Calculated properties

When Cd₂Mg₃S₃Se₂ (space group R3m) is calculated with r²SCAN, the volumetric mass density is 3.654 g/cm^3, the average distance from each atom to its closest neighbor is 2.485 Å, the a is 4.153 Å, the lattice parameter c is 50.39 Å and the ⟨d⟩ from the Mg site to its 4 NNs is 2.509 Å.

When Pb₃Ge₅ (space group Pm) (on the lattice of Sn3Ge5) is calculated with rev-vdW-DF2, the DOS within ~0.4 eV of EF is 0.408 states/eV per atom.